First-principles data

We ran r2SCAN+rVV10 on ruthenium(0001) on a Rb$_2$PtS$_2$(011) substrate and found that its minimum interfacial distance is 2.37 Å and its interface dipole potential is 3.86 eV. We ran r2SCAN+rVV10 on monoclinic gallium oxide (100) on an InPS$_4$(100) substrate and found that its W$_{sep}$ is 0.224 J/m², its minimum interfacial distance is 2.87 Å and its interface dipole potential is 0.379 eV. When the rubidium trisulfide (110)/silicon(100) interface, lattice match 2 is calculated with r2SCAN+rVV10 with HSE06 band edges, the valence band lineup (Rb$_2$S$_3$ measured from Si) is -0.631 eV and the conduction band lineup (Rb$_2$S$_3$ measured from Si) is 0.648 eV. We ran r2SCAN+rVV10 with HSE06 band edges on ditungsten carbide (010)/Ba$_2$PCl(0001) (remark: this method failed a lab check: a barrier's change between two metals on one substrate) and found that its n-type Schottky barrier height is 1.33 eV and its p-type Schottky barrier height is 0.484 eV. When Sc on Ge(001) is calculated with r2SCAN with HSE06 band edges, the n-type Schottky barrier height is 0.0422 eV and the p-type Schottky barrier height is 0.610 eV. We ran r2SCAN on Rh2Si (space group Pnma) and found that its shear modulus G is 80 GPa and its elastic modulus is 217 GPa. When the calcium/InAlAs$_2$(110) interface is calculated with r2SCAN with HSE06 band edges (remark: this method failed a lab check: a barrier's change between two contacts on one III–V crystal; this method failed a lab check: a barrier's change between two nitrides or other such compounds on Si or Ge), the n-type Schottky barrier height is 0.134 eV and the p-type Schottky barrier height is 1.23 eV. We ran r2SCAN+rVV10 with HSE06 band edges on the calcium pyrotantalate (110)/cubic cadmium sulfide (110) interface and found that its valence band lineup (Ca$_2$Ta$_2$O$_7$ measured from CdS) is 0.333 eV and its conduction band lineup (Ca$_2$Ta$_2$O$_7$ measured from CdS) is 1.93 eV. When Fddd TiSi2(111) on I4/mmm TiAl3(001) is calculated with r2SCAN+rVV10, the W$_{sep}$ is 3.01 J/m², the minimum interfacial distance is 2.36 Å and the ΔΦ (TiSi$_2$ relative to TiAl$_3$) is 0.240 eV. When YGe(001) on a titanium carbide (100) substrate is calculated with r2SCAN+rVV10, the W$_{sep}$ is 1.90 J/m², the minimum interfacial distance is 1.94 Å and the ΔΦ (YGe relative to TiC) is -1.35 eV. We ran a dielectric-dependent hybrid+SOC on BiAl0.5Lu0.5O3/K0.5Na0.5SbO3 on K0.5Na0.5SbO3(001) and found that its valence band lineup (BiAl$_{0.5}$Lu$_{0.5}$O$_3$ measured from K$_{0.5}$Na$_{0.5}$SbO$_3$) is 0.938 eV, its theoretical energy gap of BiAl$_{0.5}$Lu$_{0.5}$O$_3$ is 3.41 eV and its theoretical energy gap of K$_{0.5}$Na$_{0.5}$SbO$_3$ is 2.58 eV. When MgZn$_2$Te$_3$ (space group Cc, #9) is calculated with r2SCAN, the incompressibility is 45 GPa. We ran r2SCAN on Hf4CN2 (space group C2/m) and found that its shear modulus G is 136 GPa and its elastic modulus is 339 GPa. When platinum diselenide monolayer supported on iron(110) is calculated with r2SCAN+rVV10, the ideal work of separation (unrelaxed) is 1.82 J/m², the interfacial separation d$_{int}$ is 2.16 Å, the work function Φ of the contact is 4.91 eV and the vacuum level with the sheet relative to that without it is 0.112 eV. When monoclinic molybdenum dioxide (10$\bar{1}$)/indium arsenide (110) is calculated with r2SCAN+rVV10 with HSE06 band edges (remark: this method failed a lab check: a barrier's change between two metals on one substrate), the n-type Schottky barrier height is -0.326 eV and the p-type Schottky barrier height is 0.617 eV. We ran r2SCAN+rVV10 on tungsten ditelluride (001) on a SrPd$_2$(111) substrate and found that its W$_{sep}$ is 1.28 J/m², its minimum interfacial distance is 2.54 Å and its ΔΦ (WTe$_2$ relative to SrPd$_2$) is 1.79 eV.